Calculated properties

hexagonal La2O3 (space group P-3m1), Al on La's site next to N on O's site, charge +2, spin 1/2, on the O site with 4 La at a mean 2.39 Å, about C1 symmetry, nucleus: La with 7 O at 2.32 to 2.78 Å, 3.54 Å from the atom with the most spin
functional: HSE06
remark: the isotropic part lacks core polarization
isotropic ¹³⁹La hyperfine coupling a: 9.72 MHz
axial ¹³⁹La hyperfine coupling b (A∥ = a + 2b): 3.63 MHz